Calculated properties

SiO2 on Si(110), O atom (bonded to 2 Si at 1.61 to 1.63 Å with an angle of 150°; 2.5 Å from the defect's centre; 0.2 Å into the amorphous SiO2 from the interface) at interstitial H (charge +1; 1.3 Å into the Si from the interface) in a stack by r²SCAN ΔSCF on HSE06 geometries (remark: atoms' shifts narrowly missed their lab check; one small model of the interface) -> O 1s core-electron binding energy shift (ΔCEBE), zeroed at the interior average of the amorphous SiO₂ film without the defect -0.12 eV
corundum (alumina), Wᵢ, μ_tot(q = +4) = 0 μB, μ_tot(q = +3) = 1 μB by r2SCAN (remark: the same atoms are lower as another defect; one charge is never the lowest (negative U); the spin is unsure; it has rearranged away from the named sites; such barriers missed their lab check, and real ones can be far lower) -> height of the crossing point above the initial-state minimum in the configuration coordinate diagram, hole capture at q = +3 0.42 eV, Eb (Marcus), hole capture, q = +3 0.39 eV
antimony interstitial in amorphous SiBCN with 8% hydrogen, cell average, taking the minimum-energy configuration from each cell by DD-PBE0 on r²SCAN geometries (remark: not checked against measurements; the glass is a bond-switching model; the guest binds to a flaw of the glass in some cells; an electronic state is unsure; charge or spin leaves the guest in some cells) -> (+/0) thermodynamic transition level above the valence band edge 1.59 eV
amorphous Ga-Zn-O with Ga:Zn = 1:1, Zn atom (bonded to 4 O; 3.98 Å from the defect) at an O vacancy holding one H (charge +1; as H on metal; the missing O was bonded to 1 Ga and 3 Zn; nearest metals Zn at 1.9 Å, Zn at 1.9 Å, Ga at 2.0 Å, Zn at 2.4 Å and Zn at 3.7 Å) by LAK on r²SCAN geometries (remark: such values missed their lab check; a learned potential made the glass) -> ⁶⁷Zn NMR quadrupolar coupling parameter C_Q 23.9 MHz
a free-standing (101) film of 6 cation layers cut from tetragonal (P42/nmc) Hf0.5Zr0.5O2, indexed on a 3.6 × 3.6 × 5.2 Å cell, Hf and Zr in alternate planes, with 2 H2O taken up on each face, doped with 2 Y for Hf and 1 O vacancy per 45 Å² cell, dopants in the outermost cation layer at the face with the higher vacuum level before doping by r²SCAN+rVV10 (remark: not checked against measurements) -> energy of solution of cubic bixbyite Y₂O₃ with formation of monoclinic HfO₂ -0.716 eV per Y
aluminum nitride, Pt_Al, charge -2, spin 1/2, about C1 symmetry, nucleus: N with 3 Al at 1.80 to 1.84 Å and 1 Pt at 2.06 Å, 2.06 Å from the atom with the most spin by PBEsol on HSE06 geometries -> a_iso(¹⁴N) -0.28 MHz, nitrogen-14 anisotropic hyperfine parameter (A∥ − a)/2 4.35 MHz, ¹⁴N quadrupole coupling constant e²qQ/h 1.71 MHz, N↑ − N↓ in the atom's Voronoi cell 0.079 electrons
cubic copper (Fm-3m), free-standing 1.14 nm thick (110) film, slab of 9 atomic layers, ordered N adlayer (5.5 atoms/nm²) on the top surface, 300 K, transport along [001] by RPBE on rescaled r²SCAN geometries (remark: not checked against measurements) -> width-normalised Sharvin conductance GSh/W 8.37 G₀/nm, area-normalized ballistic conductance 0.555 ×10¹⁵ S/m², ballistic conductance per area normalized to the bulk value 0.528, fraction of bulk conductivity at the same constant scattering time 0.305, ballistic conductance relative to the clean film along the same crystal direction 0.621
Si–O bond scission in aqueous Si(GeH₃)₃-OH, a molecular model of SiGe, by H2O with the aid of H₃PO₄, 3 extra explicit H2O, [etchant] = 1 M, associative pathway by ωB97M-V/SMD//B3LYP-D4 (remark: this method missed its lab check) -> ΔGRC relative to isolated reactants (T = 25 °C) 15.4 kJ/mol, Gibbs free energy of the first transition state (Si-O bond formation and 2 H transfers) relative to the separated reactants at 25 °C 76.6 kJ/mol, free energy of the adduct intermediate relative to the isolated reactants at 25 °C 70.8 kJ/mol, G_rel of the second TS (Si–O bond rupture with 2 H transfers, 25 °C, isolated reactants = 0) 74.8 kJ/mol, Gibbs free energy of the product complex relative to the separated reactants at 25 °C 17.1 kJ/mol
Ru(0001) with one hcp-bound O atom per four top-layer Ru atoms (2×2 periodicity), N atom (bonded to 2 H and C, and to Ru of the surface) of intact adsorbed MeNH2, at a coverage of 0.99/nm² by PBEsol ΔSCF on r²SCAN+rVV10 geometries (remark: its lab check passed, but had no case like this) -> binding energy of the N 1s photoemission line (zero at the Fermi level, calibrated using one measured line) 399.77 eV
β-Si₃N₄(10-10) (bare starting surface) after loss of 3.0 N/nm² and uptake of 3 Br per N lost, lateral cell area of 1.32 nm² by r²SCAN+rVV10 (remark: a rebuilt layer, which a real surface needn't reach; this coverage is unstable against its neighbours, or a lower structure was missed) -> average Bader charge, before surface modification, on surface Si atoms that receive 1 added Br 3.12 e, mean net atomic charge (Bader) after modification, surface Si with 1 added Br neighbours 3.08 e, dbb(Si–N), mean over intact back bonds, before modification, surface Si bonded to 1 added Br 1.645 Å, mean d(Si–N) of intact back bonds, post-modification, surface Si with 1 added Br 1.766 Å
monoclinic gallium oxide, Mo_Ga, at the Ga site with 4 O neighbors (average distance 1.84 Å), spin moment 0 μB in the +3 charge state and 1 μB in the +2 charge state, with the +2 charge state in a metastable structure by r2SCAN (remark: this method missed its lab check) -> (3+/2+) thermodynamic transition level above the valence band edge 1.02 eV, (3+/2+) thermodynamic transition level below the conduction band edge 2.00 eV
gaseous trihydrido(trimethylamine)aluminium (AlH3(NMe3)), Al atom (bonded to 3 H and N), isolated molecular species by CCSD(T) with a fixed core hole on r²SCAN+rVV10 geometries (remark: its lab check passed, but lacked some of these elements) -> Al 2p3/2 CLS relative to Al coordinated to 3 Cl in an isolated AlCl₃ molecule -4.11 eV
fluorinated (-111)-oriented slab of monoclinic ZrO₂ with 18.0 × 10¹⁴ fluorine atoms per cm², reaction Zr* + 4 F* + N2H4(g) → Zr vacancy + ZrF4(N2H4)(g) at a top Zr atom (originally bonded to 6 F; already out on the surface, 6.4 Å from its lattice site), rebuilt surface structure, A_cell = 1.33 nm² by rev-vdW-DF2//r²SCAN+rVV10 (remark: not checked against measurements; the surface has many rebuilt forms, and lower ones may exist; the surface is metastable, as it has a lower form) -> overall reaction energy per atom removed 1.04 eV
amorphous In-Ga-O with In:Ga = 3:1, In atom (bonded to 5 O at 2.06 to 2.32 Å), defect-free quenched configuration #6 by HSE06 on r²SCAN geometries (remark: such values missed their lab check, which had only other elements; a learned potential made the glass) -> indium-115 quadrupolar coupling C_Q 140 MHz
α-cristobalite SiO₂(101) with a single-silanol density of 4.9 nm⁻², band of the O-H stretch of OH bonded to Hf and Si (one mode per cell) at the reacting site after the step Hf-O-H* + SiMe3(NMe2) → Hf-O-SiMe3* + HNMe2 (earlier: HfCl4 binds at O-H and loses Cl as HCl, then H2O replaces the grafted group's Cl with OH, releasing HCl (three times)), lateral cell size 1.6 nm² by rev-vdW-DF2 (remark: such values missed their lab check in r2SCAN+rVV10; another conformer than in r2SCAN+rVV10; the product may have lower forms) -> harmonic wavenumber 3589 cm⁻¹
the aqueous cleavage of the In-P bond of In(OH)2(H2O)-PH2 (a cluster model of InP) by acetic acid, 3 further explicit waters, etchant at 1 mol/L, a path on which the metal first binds the new group by PBE0-D3(BJ)/SMD//B3LYP-D4 (remark: this method missed its lab check; includes the metal's uptake of water; the metal may hold too few waters) -> activation free energy from the separated reactants to the first transition state (In–O bond formation) at 25 °C -14.6 kJ/mol, Gibbs free energy at 25 °C of intermediate Int1 (after the metal binds a new ligand other than water, before bond cleavage) referenced to the infinitely separated reactants -41.4 kJ/mol, relative free energy of TS2 at 25 °C (In-O bond formation, separated reactants taken as zero) -33.3 kJ/mol, ΔG of the second intermediate vs. separated reactants (bond intact, new ligand other than H2O on the metal, 25 °C) -48.6 kJ/mol, free energy of the H-transfer transition state TS3 relative to the isolated reactants at 25 °C 44.7 kJ/mol
amorphous phase of In-Ga-Zn-O with 3:1:1 cation stoichiometry, O atom (neighbours Ga at 1.82 Å (which has 4 O), Zn at 1.97 Å (4 O), In at 2.11 Å (5 O)), defect-free, melt-quenched sample 7, broadened by 1 eV, energy scale aligned to the experimental peak of ZnO by LAK with a full core hole on r²SCAN geometries (remark: not checked against measurements; a learned potential made the glass) -> σ_peak (O K-edge absorption, 1st of 3 peaks) 0.95 Mb, O K-edge XANES peak height (absolute cross section, 2nd of 3 peaks) 0.98 Mb, σ_peak (O K-edge XAS, peak 3 of 3) 0.47 Mb
amorphous In-Ga oxide (In:Ga = 1:2), O atom (bonded to 2 In and 1 Ga; 2.78 Å from the defect) at an O vacancy (charge +2; the missing O was bonded to 3 In and 1 Ga; nearest metals Ga at 2.3 Å, In at 2.3 Å, In at 2.4 Å, In at 2.7 Å and Ga at 2.9 Å) by r2SCAN (remark: not checked against measurements; a learned potential made the glass; without the cell's charged background, about 0.2 eV higher per unit of positive charge; with the core hole its sign may differ) -> initial-state contribution to the O 1s binding energy shift from the average over O atoms in the defect-free film 0.17 eV, initial-state chemical shift of the O 1s XPS binding energy from the same atom's defect-free value 0.13 eV
hydroxylated monoclinic HfO2(001), with 7.6 bridging OH per nm², surface O atom (bonded to H and 2 Hf; 0.2 Å below the adsorbate-free surface's top heavy atom) beside reacted NF3 (split into NO (with O from the slab, on O) and 3 × F (on Hf)), coverage 0.95 per nm² by r²SCAN+rVV10 (remark: other products may be lower) -> O–H bond length 0.96 Å, minimum O–Hf bond length 2.08 Å, maximum O–Hf bond length 2.14 Å
c-boron arsenide, Arᵢ, most stable configuration on the diffusion path by r2SCAN (remark: not checked against measurements) -> relaxation volume in charge state 0 26.7 Å³
aqueous conversion of [Cr(C2H8N2)2(H2O)2]³⁺ (octahedral, quartet, ligand bound by 4 amine N) to [Cr(C2H9N2)2(OH)2(H2O)2]³⁺ (octahedral, quartet, ligand bound by 2 amine N, protonated at amine N ×2), balanced by liquid water; ligand, in any protonation state: ethylenediamine by ωB97M-V/SMD//B3LYP-D4 with 12 explicit outer waters and a learned potential's vibrations (remark: not checked against measurements; unsure by about 10 kJ/mol) -> change in standard Gibbs free energy at 25 °C 9.0 kJ/mol
SiH₃Cl* → SiH₃* + Cl* elementary reaction on Si-terminated MnP-type RhSi ((011) facet, axes b < a < c) with an F precoverage of 10.1 per nm², simulation cell of 1.58 nm² in the surface plane by harmonic transition-state theory on r²SCAN+rVV10//rev-vdW-DF2 (remark: the same calculation in rev-vdW-DF2 missed its lab check on clean surfaces' barriers; the layer has a lower arrangement that the search missed; the barrier may be too high, as the path starts above the reactants' lowest state; the surface itself rearranges; counts from the reactant's rearranged layer; the top may be too high, as its layer is in a higher form than the reactant's; may include a further rebuilding of the surface; a lower path, on which other bonds change too, may exist; DFT didn't follow the whole path) -> decadic logarithm of the reactive sticking coefficient at 300 °C in the absence of blocking by the layer -28.1
cubic Al₄Sb₃As (P-43m), Cu_Al, ordered phase of the alloy by DD-RSH-CAM -> Cu–As nearest-neighbour bond length for charge 0 2.39 Å, copper displacement from the lattice site in the 0 charge state 0.16 Å, Cu–As nearest-neighbour bond length for charge -1 2.43 Å, copper displacement from the lattice site in the -1 charge state 0.10 Å, Cu–As nearest-neighbour bond length for charge -2 2.42 Å, copper displacement from the lattice site in the -2 charge state 0.07 Å
cubic carbon (Fd-3m), Al_C, q = -1 by HSE06 (partly with r²SCAN force constants) + T-matrix (remark: not checked against measurements) -> frequency of the lowest phonon-scattering resonance, sharp or broad, determined from scattering phase shifts 12 THz